HSE06 predicts that La6Pd9Au3Si2Sb10 in P1, #1 (pair in the middle configuration) has a density of states within about 0.4 eV of the Fermi energy of 0.275 states/eV per atom.
PBEsol predicts that NiB in C2/c has a density of states within about 0.4 eV of the Fermi energy of 0.473 states/eV per atom.
MS1 gives KNa2CrO4 in I-42m, #121 a density of states within about 0.4 eV of the Fermi energy of 0.181 states/eV per atom, a spin polarisation in the vicinity of the Fermi level of 100 % and a maximum local spin moment of 0.887 Bohr magnetons.
r2SCAN predicts that a neutral carbon vacancy (V_C) (next to 6 Ti) in Ti2W2C3 in R3m, #160 (28-atom host supercell) (remark: doubtful: the average over energy may be far from the value at the Fermi level itself, and can even change the other way) has a density of states within about 0.4 eV of the Fermi energy of 0.455 states/eV per atom.